We ran PBEsol on Ba<sub>4</sub>MgSe<sub>5</sub> in R-3m, no. 166 (remark: without LO-TO splitting) and found that its highest zone-center phonon frequency is 234 cm-1.
We ran PBEsol on Zn4SSe3 in P3m1 (-1.5% biaxial strain in the (0001) plane) (remark: without LO-TO splitting) and found that its highest zone-center phonon frequency is 319 cm-1.
When Ti<sub>4</sub>InC<sub>2</sub>As in P-6m2, no. 187 is calculated with PET-OMAD-S (machine-learned potential) (remark: without LO-TO splitting), the highest zone-center phonon frequency is 624 cm-1.
When CrAu<sub>8</sub> in I4/mmm, no. 139 is calculated with r2SCAN (remark: without LO-TO splitting), the highest zone-center phonon frequency is 176 cm-1.